First-principles data

HgCN2 (space group P21/c) was studied in rVV10, where its calculated E_gap equals 1.59 eV.